amorphous InGaZnO4 (cooled at 3 K/ps), O atom (bonded to 1 In, 2 Ga and 1 Zn; 3.11 Å from the defect) at an O vacancy (charge 0; the missing O was bonded to 2 In and 1 Ga; nearest metals Ga at 1.5 Å, In at 1.8 Å, In at 2.4 Å, Zn at 3.2 Å and Zn at 3.2 Å) by DFT-r2SCAN (remark: not checked against measurements; a learned potential made the glass; with the core hole its sign may differ) => initial-state O 1s binding-energy shift (relative to its element's mean in the defect-free film) 0.71 eV, initial-state O 1s binding-energy shift (relative to the same atom without the defect) -0.15 eV